[AM05] TiV2CN2 (space group P3m1): magnetic moment = 0.0 μB per atom
[r²SCAN+rVV10] MnZn3Te4 (space group P-42m), +1.6% (110) biaxial strain: magnetic moment = 0.0 μB per atom
[PBEsol+SOC] Fe5Al2 (space group R-3m): magnetic moment = 1.4 μB per atom
[PBEsol+SOC] TaVAu6 (space group Cmmm): magnetic moment = 0.3 μB per atom
[hybrid DFT (HSE06)] Fe2CoPtNi2 (space group P4mm), -1.6% (110) biaxial strain (remark: doubtful: it relaxed to a cell whose proportions differ from the given one's by over 8%): magnetic moment = 1.8 μB per atom
[HSEsol] BaMnSb (space group P4/nmm) (remark: not the ground state): magnetic moment = 1.4 μB per atom
[DFT (r2SCAN)] Co5As (space group Cmmm) (remark: doubtful: it relaxed to a cell whose proportions differ from the given one's by over 8%): magnetic moment = 1.5 μB per atom
[TPSSh] Rb2NbMnF6 (space group Fm-3m) (remark: doubtful: a reported test of magnetic order or of stability may not show what is said of it): magnetic moment = 0.2 μB per atom